Calculated properties

According to GGA-PBEsol, hexagonal lithium peroxide (+1% uniaxial strain parallel to [11-20]) has a lowest Γ-point phonon frequency excluding acoustic modes (imaginary reported as negative) of 131.8 cm-1, an average high-frequency dielectric constant of 3.205 and a long-wavelength refractive index n∞ averaged over polarisation directions of 1.790. At the r²SCAN level, GaBN2 (R3m) shows a lowest Γ-point phonon frequency excluding acoustic modes (imaginary reported as negative) of 271.4 cm-1. According to SevenNet-l3i5+D3(BJ) (machine-learned potential), Ba2SrZr3O9 (P4/mmm) has a lowest Γ-point phonon frequency excluding acoustic modes (imaginary reported as negative) of -46.90 cm-1. According to PET-OMat-S (machine-learned potential), LaSb2FeO6 (R3) (remark: doubtful: it relaxed to a cell whose proportions differ from the given one's by over 8%) has a lowest Γ-point phonon frequency excluding acoustic modes (imaginary reported as negative) of 41.27 cm-1.